Calculated properties

Task: estimate the r²SCAN molecular dynamics result for one impact of a neutral 14 eV Ar atom on graphite (0001) substrate (polar angle of incidence 45°, impact parameters of 1.26 Å and 0.43 Å with respect to two first-layer C atoms, surface temperature 0 K, depth counted downward from the top host atom) (remark: one trajectory, not a mean).
Answer: potential energy gained by the system at time 46.8 fs 4.89 eV, potential energy gained by the system at time 59.1 fs 4.81 eV, potential energy gained by the system at time 71.3 fs 4.37 eV, potential energy gained by the system at time 83.3 fs 4.20 eV, potential energy gained by the system at time 95.3 fs 3.86 eV and potential energy gained by the system at time 107.3 fs 4.58 eV

Q: What does PBE0-D3(BJ)//ωB97X-D3(BJ) give for the gas-phase dissociative electron attachment e⁻ + Nb(NtBu)F2 → NbF2⁻ + NtBu (remark: not checked against measurements)?
A: The reaction threshold energy from thermochemistry at 0 K is 4.21 eV.

Task: estimate the DFT-r2SCAN result for an O atom (bonded to 1 In, 1 Ga and 2 Zn; 3.29 Å from the defect) at an O vacancy holding one H (charge -1; as H on metal; the missing O was bonded to 2 In and 2 Zn; nearest metals In at 1.3 Å, In at 1.7 Å, In at 2.8 Å, Zn at 3.8 Å and Ga at 3.8 Å) in amorphous phase of In-Ga-Zn-O with 3:1:2 cation stoichiometry (remark: such values missed their lab check; a learned potential made the glass; metals trap two of the electrons, and in HSE06 such forms are almost never as stable as charge +1).
Answer: nuclear quadrupole coupling constant C_Q of ¹⁷O 2.76 MHz and electric-field-gradient (EFG) asymmetry η 0.76

Task: estimate the r²SCAN+rVV10 result for a Cl atom (in Cl3Hf; bonded to Hf; accepting an H bond from O; one of 3 alike) of the adsorbed product of the step O-H* + HfCl4 → O-HfCl3* + HCl on α-quartz SiO2(10-10) with 7.6 vicinal silanols per nm² (adsorbate coverage of 0.76 per nm²) (remark: the product may have lower forms).
Answer: Cl-Hf bond distance 2.42 Å, d(H···A) of the H-bond accepted from O 2.20 Å and height above the topmost non-hydrogen atom of the adsorbate-free surface 2.0 Å

Q: What does r²SCAN+rVV10 give for the reaction WCl5 → WCl4* + Cl* (dissociative adsorption) on clean (0001) surface of Ru (1.01 nm² surface cell) (remark: not checked against measurements)?
A: The pre-reaction adsorption energy, negative when bound is -5.34 eV and the reaction energy at the most stable site found, from separated reactants to product is -5.91 eV.

Q: What does RPBE + defect scattering theory give for the Cl interstitial in cubic intermetallic Al3Sc [Pm-3m] (remark: not checked against measurements; a host atom left its site as it relaxed)?
A: The residual resistivity per atomic percent in the dilute limit is 23.6 μΩ cm per at.%.

Q: What does RPBE give for Ru substituting for Al at the metastable form of the coincidence interface of RuAl(110) with O-terminated α-quartz SiO2(0001) (one antisite atom per 1.26 nm², matched at 10:6 surface cells, rotated by 0°, SiO2 strained by 1.1% and -1%) (remark: not checked against measurements; an idealized interface, with no sites tried inside the SiO2; the partner has distorted; the clean interface may be only metastable; the host has moments that may be an artifact; the interface was relaxed in a higher electronic state)?
A: The lowest segregation energy, referenced to a substitutional site in bulk RuAl (negative values favour segregation) is -0.62 eV.

Q: What does PBEsol on HSE06 geometries give for interstitial H (charge -1; 5.2 Å into the amorphous SiO2 from the interface; nearest its centre are H at 0.0 Å, Si at 1.5 Å and O at 2.3 Å) in a stack of m-HfO2(001) on a-SiO2 (remark: atoms' shifts narrowly missed their lab check; one small model of the interface)?
A: The defect-induced initial-state Si 2p core-level shift for one atom 1.5 Å from the defect center is -1.69 eV, the initial-state O 1s core-electron binding energy shift (ΔCEBE) induced by the defect on one atom lying 2.3 Å from its centre, the lower in value of 2 classes at that radius is -2.22 eV, the defect-induced chemical shift of the oxygen 1s binding energy (initial state, one atom, higher-valued of 2 environments at 2.3 Å from the defect centre) is -2.13 eV, the initial-state O 1s core-electron binding energy shift (ΔCEBE) induced by the defect on one atom lying 2.8 Å from its centre, the lower in value of 2 classes at that radius is -1.34 eV, the defect-induced chemical shift of the oxygen 1s binding energy (initial state, one atom, higher-valued of 2 environments at 2.8 Å from the defect centre) is -0.65 eV and the defect-induced initial-state O 1s core-level shift for one atom 2.9 Å from the defect center is -1.49 eV.

Q: What does transition-state theory on optB88-vdW//r²SCAN+rVV10 give for HfCl4 adsorbed on a full inhibitor layer of aniline (bound by aniline → C6H6N* + ½ H2; 4.5 per nm²) on TiN (100), bare (1.78 nm² supercell) (remark: not checked against measurements; with estimated vibrations)?
A: The log10 of the rate constant for non-dissociative desorption in s⁻¹ at 150 °C is 12.7.

Q: What does LAK on r²SCAN geometries give for an O atom (bonded to 1 In, 1 Ga and 1 Zn at 1.82 to 2.05 Å) in amorphous InGaZnO4 (cooled at 3 K/ps) (defect-free, quenched sample 8) (remark: such values missed their lab check; a learned potential made the glass)?
A: The nuclear quadrupole coupling constant C_Q of ¹⁷O is 5.23 MHz.

Task: estimate the HSE06 on r²SCAN+rVV10 geometries result for polar orthorhombic (Pca21) HfO2 (clamped to the polar phase's (101) plane at -3% biaxial strain, in its own lowest orientation) (remark: not checked against measurements).
Answer: E_HOMO − E_HOMO(polar Pca2_1 film), anion-aligned 0.00 eV and conduction band minimum relative to that of the polar Pca21 film (aligned at the anions) 0.00 eV

Task: estimate the RPBE on rescaled r²SCAN geometries result for an interstitial boron atom paired with a substitutional sulfur atom on the copper site in cubic Cu [Fm-3m] (108-site cell, 1.83 Å separation, no common host neighbours, B with 4 Cu neighbours) (remark: not checked against measurements; the lone B has another site of nearly the same energy).
Answer: pair binding energy (positive when binding is favorable) 0.458 eV

Task: estimate the r²SCAN + transition-state theory with r²SCAN vibrations result for the Al vacancy on Al-terminated D022 Al3Hf(001) (top atoms shifted to the lowest form found in the cut's own cell) (remark: this method missed its lab check on pure metals' adatoms).
Answer: log10 D_defect (cm²/s) at 300 °C -6.2, log10 [δ_sD_s (cm³/s)], 100 °C, stoichiometric compound -18.8, log10 [δ_sD_s (cm³/s)], 300 °C, stoichiometric compound -15.8 and log10 [δ_sD_s (cm³/s)], 400 °C, stoichiometric compound -15.0

Task: estimate the ωB97M-V//ωB97X-D3(BJ) result for gaseous LaCl3(NHMe2) (name: trichloro(dimethylamine)lanthanum).
Answer: negative of the cation's reorganisation energy from the neutral geometry (cation fragments into a loose complex) -1.81 eV and ΔE for anion relaxation from the neutral equilibrium structure -0.51 eV

Q: What does rev-vdW-DF2//r²SCAN+rVV10 give for the reaction La* + 3 F* + 2 THF(g) → La vacancy + LaF3(THF)2(g) at a top La atom (originally bonded to 9 F) on LaF3(0001) (1.33 nm² cell) (remark: not checked against measurements)?
A: The overall reaction energy per removed atom is 3.56 eV.

Q: What does r²SCAN ΔSCF on r²SCAN+rVV10 geometries give for a surface Ti atom (bonded to 10 Si; 2.2 Å below the surface's top heavy atom; one of 4 alike) of bare C54-TiSi2(001) (remark: its lab check passed, but had no case like this; the thin slab distorts; the surface is metastable, as it has a lower form; its calibration, in a metal, may not carry over)?
A: The Ti 2p3/2 binding energy (referenced to the Fermi level, calibrated to one measured line) is 453.35 eV.